WNi$_2$Al (Fm-3m) was studied in PBE, where its ΔH$_f$ equals -0.16 eV/atom.

TiSiCSn (R3m) was studied in r2SCAN+rVV10, where its DOS near E$_F$ (about ±0.2 eV) equals 0.477 states/eV per atom, its average Fermi velocity equals 2.932 10⁵ m/s, its spin polarisation in the vicinity of the Fermi level equals 57.75 % and its largest atomic spin magnetic moment equals 0.371 μ_B.

Within PET-OMat-S (machine-learned potential), Mn$_4$CoPtNi$_2$ (P4mm) is found to have a bulk modulus B$_0$ of 160 GPa.

YLaSiGeO7 (P1) (+1.2% biaxial strain in the (010) plane) was studied in PBEsol, where its effective mass of electrons equals 0.50 m₀.

Within SevenNet-0 (machine-learned potential), Fe$_2$Co$_3$Cu$_3$ (P-4m2) is found to have a G$_{Hill}$ of 45.12 GPa, an E$_{VRH}$ of 124.3 GPa, an elastic stiffness c11 of 211.5 GPa, an elastic stiffness c12 of 161.3 GPa, an elastic stiffness c13 of 150.1 GPa and an elastic stiffness c33 of 190.3 GPa.

TiTaNbN$_3$ (P3m1) (at 20 gigapascals) was studied in WC, where its DOS near E$_F$ (about ±0.2 eV) equals 0.384 states/eV per atom.

WSi$_3$O$_8$ (Pmm2) was studied in PBE, where its V/N equals 8.9 A^3/atom.

BiSbSTe$_2$ (Cm) was studied in HSE06@PBE, where its theoretical smallest direct gap equals 0.598 eV.